With HSE06, we obtain for MoSn3S7Se [P3m1, no. 156] (remark: doubtful: it includes the strain energy of another functional's geometry) an energy of formation of -0.37 eV/atom.

With HISS, we obtain for CsRbLa2O4 [P-6m2, no. 187] a computed band gap of 5.09 eV.

Calculations on In2Si2S3O3 [P1, no. 1] (+2% [001] uniaxial strain) with HSE06 yield a computed smallest direct gap of 2.880 eV, an energy relative to the unstrained cell of 2.090 meV/atom and a uniaxial stress, positive in tension of 1.925 GPa.

Calculations on NaAg2InCl6 [R3] with GW (G0W0@r2SCAN) yield a computed band gap of 4.06 eV.

With r2SCAN, we obtain for Ga3N2P [I-4m2] (remark: without LO-TO splitting) a top optical phonon of 599 cm-1.

Calculations on Zr3As [Pm-3n] with optPBE-vdW yield a computed band gap of 0.00 eV.

Calculations on ScInO3 [Pna21, no. 33] with r2SCAN+D3(BJ)-ATM yield a mean electronic relative permittivity of 4.543 and a long-wavelength refractive index (mean over directions) of 2.131.

Calculations on AgCuZn4 [P4/mmm, no. 123] with LDA yield an energy of formation of 0.11 eV/atom.

Calculations on Nb2PtAl3 [Cmmm, no. 65] (ε_biax = +2% in the (001) plane, all other strains zero) with HSE06 yield a density of states within about 0.2 eV of the Fermi level of 0.271 states/eV per atom, an energy relative to the unstrained cell of 14.92 meV/atom and a mean in-plane stress, positive in tension of 7.135 GPa.

Calculations on P8SeS3 [P1] with HSE06+D3(BJ) yield a volume of 20.7 Å³/atom.

With PBEsol, we obtain for WRh [Pmma, no. 51] a volume of 14.4 Å³/atom.

Calculations on Li2O (lithia) [Fm-3m, no. 225] (biaxially strained by -1.5% in the (110) plane) with DD-r2SCANH yield a computed smallest direct gap of 9.321 eV.

With SevenNet-0 (machine-learned potential), we obtain for TiZrNi [I4mm, no. 107] a shear modulus (Hill average) of 20.95 GPa, a Young's modulus (Hill average) of 59.21 GPa, an elastic constant C11 of 131.5 GPa, an elastic constant C12 of 100.6 GPa, an elastic constant C13 of 101.0 GPa and an elastic constant C33 of 160.0 GPa.

With r2SCAN+SOC, we obtain for MoCu2 [P4/mmm, no. 123] a volume of 17.1 Å³/atom.

With MACE-MPA-0 (machine-learned potential), we obtain for ZrRu3C [Pm-3m, no. 221] a lowest optical phonon at the zone centre (negative if imaginary) of 99.23 cm⁻¹.

With r2SCAN, we obtain for Ba2CdO3 [Immm, no. 71] a mean electron mass of 0.38 m_e.

When unstrained GeO2 (rutile, P42/mnm) is measured, the band gap is 4.68 eV. With PBEsol, we obtain for rutile germanium oxide [P42/mnm, no. 136] (+4.5% shear, axes [001] and [110]) a computed smallest direct gap of 1.552 eV.

With Stillinger-Weber (force field), we obtain for Cd2Zn2STe2Se [Pm, no. 6] a volume of 27.3 Å³/atom.

With r2SCAN, we obtain for ZnAl2GeN4 [Pm] a lattice constant a of 5.092 Å, a lattice constant b of 3.118 Å, a lattice constant c of 5.498 Å, a density of 4.718 g/cm³, a mean distance to the nearest neighbour of 1.867 Å and a β of the conventional cell of 90.03 °.

Calculations on MgAl8 [I4/mmm, no. 139] with HSE06 yield a computed band gap of 0.00 eV.

With HSE06, we obtain for Sc2Te2Se [Cc, no. 9] (+4.5% shear, axes [010] and [001]) a computed smallest direct gap of 1.335 eV, an energy relative to the unstrained cell of 6.457 meV/atom and a shear stress of 1.623 GPa.

Calculations on Ti2TaAl [Fm-3m, no. 225] with rev-vdW-DF2 yield a density of states within about 0.2 eV of the Fermi level of 1.057 states/eV per atom and a mean Fermi velocity of 3.021 10⁵ m/s.

With SG4, we obtain for GaAlS2Se [Cm] (-0.5% biaxial strain in the (100) plane) a static permittivity of 9.6.

Calculations on YScIn2N4 [P4/mmm] (+3.6% biaxial strain in the (001) plane) with PBEsol (remark: doubtful) yield a lowest optical phonon at the zone centre (negative if imaginary) of -185.1 cm⁻¹.

With PBEsol, we obtain for Ag8CuNi [Cmmm, no. 65] (biaxially strained by +1.5% in the (001) plane) (remark: without LO-TO splitting) a top optical phonon of 207 cm-1.

With r2SCAN, we obtain for Rb2LaScS4 [P-3m1, no. 164] a density of 3.629 g/cm³, a mean distance to the nearest neighbour of 2.920 Å, a lattice constant a of 4.084 Å, a lattice constant c of 15.30 Å and a mean distance from the La site to its 6 nearest neighbours of 2.870 Å.

With HSE06, we obtain for Al6SbAs5 [Cm, no. 8] a computed band gap of 0.63 eV.

Calculations on Cd2MnS3 [P63mc, no. 186] (biaxially strained by +3% in the (11-20) plane) with HLE17 (remark: not the ground state) yield a net moment of 0.83 μB/atom.

Calculations on Ga3AlN4 [Amm2, no. 38] (uniaxial [001] strain of +3%, laterally clamped) with GFN1-xTB (tight binding) yield an energy relative to the unstrained cell of 5.119 meV/atom and a uniaxial stress, positive in tension of 4.152 GPa.

Calculations on SrRuO3 [I4/mcm] (+2% uniaxial strain along [001], other dimensions held) with PBEsol (remark: without LO-TO splitting) yield a top optical phonon of 649 cm-1.

In experiments on unstrained AlN (wurtzite, P63mc), the band gap is 6.2 eV (300 K, direct). With r2SCAN, we obtain for AlN (aluminium nitride) (-1% [0001] uniaxial strain) a computed band gap of 4.87 eV.

With r2SCAN+D3(BJ)-ATM, we obtain for HfSn4S6Se4 [P3m1, no. 156] (biaxially strained by -1.5% in the (0001) plane) an energy relative to the unstrained cell of 5.373 meV/atom and a mean in-plane stress, positive in tension of -2.424 GPa.